Calculated properties

Formula	Symmetry	Case	Theory	Remark	Result
BAs	F-43m	stretched along [210], otherwise unconstrained	DFT (r2SCAN)	-	volume change at 1% tensile strain 0.7 %; volume change at 2.5% tensile strain 1.8 %; volume change at 5% tensile strain 3.6 %; volume change at 7.5% tensile strain 5.5 %; volume change at 10% tensile strain 7.3 %; volume change at 12.5% tensile strain 9.3 %
hafnon (HfSiO4)	-	B_{Si}-Si_{Hf} pair, spin-1/2 center with charge 0 and roughly C1 symmetry	r2SCAN on HSE06 geometries	a lower, rearranged state exists	total net spin on boron atoms 0.00 electrons; total net spin on hafnium atoms -0.01 electrons; total net spin on oxygen atoms 1.01 electrons; total net spin on silicon atoms 0.00 electrons
one V atom on suspended single-layer 1H-MoTe2 containing one Mo vacancy	-	at the transition state for crossing the sheet	r2SCAN+rVV10	-	out-of-plane distance from the centre plane of the sheet 3.16 angstrom; Bader charge on the V atom 0.95 e; site-projected moment of V (Hirshfeld scheme) 2.96 μB; net magnetic moment (spin) 5 μB; shortest vanadium–tellurium distance 2.55 angstrom; E_def(sheet) 0.77 eV
diamond-cubic Ge	-	Ga_{Ge}-V_{Ge} pair, at the measured lattice, charge 0, spin 1/2, about Cs symmetry, nucleus: Ge with 4 Ge at 2.45 to 2.48 Å, 2.48 Å from the atom with the most spin, mean of 2 alike	PBEsol on HSE06 geometries	sensitive to the k-mesh	atomic spin population (Voronoi partitioning) 0.035 electrons
NbSi2	P6_222	Pt diffusing interstitially	RPBE on r2SCAN geometries	not checked against measurements	migration barrier Em (∥ [100]) 1.52 eV; barrier to long-range 3D migration 1.87 eV; dissolution energy of Pt at the rate-limiting saddle point (reference: bulk platinum) 3.71 eV
Mo3Si	Pm-3n	Cr3Si-type phase, stretched in the [110] direction under uniaxial stress conditions	RPBE	not checked against measurements; in r2SCAN an instability sets in before the peak	engineering strain corresponding to the ideal tensile strength 25 %
gas-phase dissociative ionization e⁻ + CrO2(OH)(OtBu) → CrO2(OH)⁺ + OtBu + 2 e⁻	-	-	PBE0-D3(BJ)//ωB97X-D3(BJ)	not checked against measurements	thermodynamic threshold energy at 0 K 13.37 eV
cubic AlAs	-	Se_{As}, charge +1, atom: Al with 3 As at 2.44 Å and 1 Se at 2.55 Å, 2.6 Å from the defect	PBEsol ΔSCF on r2SCAN geometries	such values missed their lab check, which had only other elements; one k-point can split like atoms by about 0.3 eV	Al 2p core-level binding energy shift from the defect-free crystal 0.71 eV
Ca-doped wurtzite ZnS with Ca on 41.7% of cation sites	-	cell and ions relaxed to zero stress, single Zn28Ca20S48 SQS cell	r2SCAN+rVV10	-	volume per cation 45.93 Å³; c/a 1.471; mean dimensionless internal parameter, u 0.4073
alpha-quartz GeO2	P3_121	F_{O}-V_{O} pair, charge +1, atom: O with 3 Ge at 1.85 to 2.04 Å, 2.0 Å from the defect	HSE06 ΔSCF on r2SCAN geometries	such values missed their lab check	O 1s core-level binding energy shift from the defect-free crystal 1.82 eV
3C-GaP	-	N_{P}-H_{i} pair, charge +1, atom: N with 1 H at 1.03 Å and 3 Ga at 2.06 Å, part of the defect	r2SCAN ΔSCF	such values missed their lab check; one k-point can split like atoms by about 0.3 eV	N 1s core-level shift with respect to N_P in the 0 charge state 0.90 eV; initial-state N 1s binding-energy shift with respect to the N_P defect with charge 0 0.37 eV; final-state contribution to the N 1s core-level shift relative to N on the P site in charge state 0 0.53 eV
SiO2 on 4H-SiC(0001) and (000-1)	-	C atom (bonded to 4 Si at 1.90 to 2.03 Å; 1.2 Å from the defect's centre; 0.5 Å into the 4H-SiC from the interface at the C face (000-1) of 4H-SiC) at an O vacancy (charge 0; 0.7 Å into the amorphous SiO2 from the interface at the C face (000-1) of 4H-SiC) in a stack	HSE06 ΔSCF	atoms' shifts narrowly missed their lab check; one small model of the interface	ΔEB(C 1s) relative to the mean EB inside the 4H-SiC without the defect 0.66 eV
rutile SnO2	-	Ta_{Sn}, ground-state structure at each charge state q	hybrid DFT (HSE06)	not checked against measurements	formation enthalpy change ΔHf of the defect (q = +1, EF = E_VBM) at -1.5% hydrostatic volumetric strain -44 meV; formation enthalpy change ΔHf of the defect (q = +1, EF = E_VBM) at +1.5% hydrostatic volumetric strain 44 meV; formation energy at -2% (001) biaxial strain relative to the unstrained crystal, charge state +1, Fermi level at the valence band maximum -66 meV; formation energy at +2% (001) biaxial strain relative to the unstrained crystal, charge state +1, Fermi level at the valence band maximum 52 meV; formation energy relative to the unstrained crystal at -1% strain under [100] uniaxial stress, charge +1, Fermi energy at the valence band edge -8 meV; formation energy relative to the unstrained crystal at +1% strain under [100] uniaxial stress, charge +1, Fermi energy at the valence band edge 4 meV
amorphous In-Zn oxide (In:Zn = 1:3)	-	Zn atom (bonded to 4 O at 1.91 to 1.99 Å), defect-free, quenched sample 6	r2SCAN with semicore states	such values missed their lab check; a learned potential made the glass	⁶⁷Zn C_Q 22.7 MHz
P-site-doped BP (F-43m) with 6.7×10²⁰ S atoms per cm³ (1.56% of that sublattice)	-	without spin-orbit coupling, periodic arrangement of neutral dopant atoms, undoped bulk r2SCAN cell dimensions	TASK on r2SCAN geometries	the same calculation in HSE06 missed its lab check	Fermi level position with respect to the valence band edge (EF − Ev) 1.654 eV; electron optical effective mass 0.360 m_e; intraband plasma frequency 1.60 eV
amorphous InGaZnO4 (cooled at 270 K/ps)	-	O atom (neighbours Zn at 1.99 Å (which has 5 O), In at 2.15 Å (6 O), In at 2.18 Å (5 O), Zn at 2.50 Å (5 O)), defect-free, quenched sample 2, 1 eV broadening, energy scale calibrated to ZnO's measured peak	r2SCAN with half a core hole	such values missed their lab check; a learned potential made the glass	rising-edge energy at 0.25 Mb in the O K-edge absorption spectrum 531.07 eV; absorption-weighted mean photon energy ⟨E⟩ at the O K edge from 528 to 548 eV 538.20 eV; E_peak (O K-edge XAS, peak 1 of 5) 532.9 eV; O K-edge NEXAFS peak energy (2nd peak out of 5) 534.6 eV; energy position of peak 3 of 5 in the O K-edge absorption spectrum 537.7 eV; position of the 4th of 5 absorption peaks at the O K edge 541.5 eV
fluorine-terminated m-HfO2(001) with a bridging F density of 7.6 nm⁻²	-	surface Hf atom (bonded to 4 O and 2 F, and to F of the adsorbate; 1.1 Å below the adsorbate-free surface's top heavy atom; one of 2 alike) beside reacted SiF4 (split into F3Si (on Hf and O) and F (on Hf)), θ = 0.95 nm⁻²	r2SCAN on r2SCAN+rVV10 geometries	one of several forms of this termination; the surface is metastable, as it has a lower form; other products may be lower	Bader effective charge of hafnium in the ground state 2.67 e; Hf Bader charge (core-hole state, incl. hole charge) 2.85 e; spread of the Hf 4f7/2 initial-state shifts across like atoms (highest minus lowest) 0.32 eV
NiAl	Pm-3m	vacancy-assisted Hf migration, from substitutional Hf on the Ni sublattice plus an Ni vacancy, the most stable pair having Hf on an Al site	optB86b-vdW on r2SCAN geometries	not checked against measurements; an upper bound; activation energies built on it missed their lab check	barrier to long-range 3D migration 2.47 eV; peak energy of the highest impurity–vacancy exchange step, measured from the most strongly bound impurity–vacancy pair 1.08 eV
gaseous Al(OAc)3	-	name: tris(acetato)aluminium	binary-encounter-Bethe (BEB) theory on G0W0 levels//ωB97X-D3(BJ)	not checked against measurements	electron energy at which the ionization cross section peaks 88 eV
single Mo adatom on a single pseudomorphic layer of Ru on Pt(111)	-	-	transition-state theory on PBEsol	not checked against measurements; the added element's arrangement is assumed; the prefactor is assumed, and may be tenfold off	exchange frequency per pathway with a surface atom at 25 °C 0.00023 s⁻¹; exchange frequency per pathway with a surface atom at 100 °C 0.38 s⁻¹; exchange frequency per pathway with a surface atom at 250 °C 1800 s⁻¹; exchange frequency per pathway with a surface atom at 400 °C 200000 s⁻¹
reaction SiHCl3* → SiCl3* + H* on Si-terminated PtSi(011) (axes b < a < c) precovered with 3.8 PF3 per nm²	-	lateral cell area: 1.58 nm²	optB88-vdW//rev-vdW-DF2	the same calculation in rev-vdW-DF2 missed its lab check on clean surfaces' barriers; the layer has a lower arrangement that the search missed	transition-state energy relative to the adsorbed reactant 0.51 eV; transition-state energy referenced to the vapor-phase reactant -0.17 eV; transition-state destabilization relative to the clean surface, both energies referenced to the gas (positive = less stable) -0.06 eV
uncovered (111) face of iridium	-	band of the symmetric Ir-O stretch of OH bonded to two Ir (one mode per cell) at the reacting site after the step H2O → OH* + H* (H2O dissociates at a bond to H), A_cell = 1.0 nm²	rev-vdW-DF2	not checked against measurements; the product may have lower forms	surface-normal component of the infrared intensity per cell 4.5 km/mol
As substituting for Si at the Σ3 (112)[1-10] symmetric tilt grain boundary in diamond-cubic Si	-	substituting on the most compressed Si site, charge 0, one solute atom per 1.45 nm²	DFT (r2SCAN)	not checked against measurements; a carrier is delocalized, so it depends on the cell's size	segregation energy from substitutional solution in bulk silicon (negative when the solute is bound) -0.14 eV
VAl3	I4/mmm	D0₂₂, uniaxial tension along [001], other stresses relaxed	RPBE	past the first instability in r2SCAN	σ_true at 17.5% tensile strain 25.6 GPa; σ_true at 20% tensile strain 26.8 GPa; σ_true at 22.5% tensile strain 27.4 GPa; σ_true at 25% tensile strain 27.6 GPa; σ_true at 27.5% tensile strain 27.4 GPa; σ_true at 30% tensile strain 26.8 GPa